{"formula": "Al2B4PAs5", "sg": "Cm", "case": "point defect V(Al)[0] (next to 2 As and 2 P), 36-atom simulation cell", "xc": "DFT (r2SCAN)", "mean radial shift ⟨Δr⟩ of the defect's first neighbours (negative if inward) [Å]": -0.200, "largest displacement of a host atom [Å]": 0.500}
{"formula": "Ti10AuSb5", "sg": "C2", "case": "point defect V(Sb)[0] (next to 2 Au and 8 Ti), 32-atom simulation cell", "xc": "DFT (r2SCAN)", "mean radial shift ⟨Δr⟩ of the defect's first neighbours (negative if inward) [Å]": -0.101, "largest displacement of a host atom [Å]": 0.129}
{"formula": "Ac2PH2Br", "sg": "P-3m1", "case": "point defect V(P)[0], 24-atom simulation cell", "xc": "DFT (r2SCAN)", "mean radial shift ⟨Δr⟩ of the defect's first neighbours (negative if inward) [Å]": -0.025, "largest displacement of a host atom [Å]": 0.089}
{"formula": "Ga5Al2As5Sb2", "sg": "P1", "case": "point defect Al(As)[0] (site 3 of 5), 28-atom simulation cell", "xc": "DFT (r2SCAN)", "mean radial shift ⟨Δr⟩ of the defect's first neighbours (negative if inward) [Å]": 0.047, "largest displacement of a host atom [Å]": 0.113}
{"formula": "Ba2TiMoO6", "sg": "I4/mmm", "case": "point defect V(Ba)[0], 30-atom simulation cell", "xc": "DFT (r2SCAN)", "mean radial shift ⟨Δr⟩ of the defect's first neighbours (negative if inward) [Å]": 0.015, "largest displacement of a host atom [Å]": 0.103}
{"formula": "ScPd5Si", "sg": "P4/mmm", "case": "point defect V(Pd)[0] (12-fold site), 28-atom simulation cell", "xc": "DFT (r2SCAN)", "mean radial shift ⟨Δr⟩ of the defect's first neighbours (negative if inward) [Å]": -0.018, "largest displacement of a host atom [Å]": 0.041}
{"formula": "La6NO5", "sg": "C2/m", "case": "neutral O vacancy (site 2 of 3), 36-atom cell", "xc": "DFT (r2SCAN)", "mean radial shift ⟨Δr⟩ of the defect's first neighbours (negative if inward) [Å]": 0.062, "largest displacement of a host atom [Å]": 0.071}
{"formula": "Sc2GaAlN4", "sg": "C2/m", "case": "point defect Al(Sc)[0], 32-atom simulation cell", "xc": "DFT (r2SCAN)", "mean radial shift ⟨Δr⟩ of the defect's first neighbours (negative if inward) [Å]": -0.094, "largest displacement of a host atom [Å]": 0.104}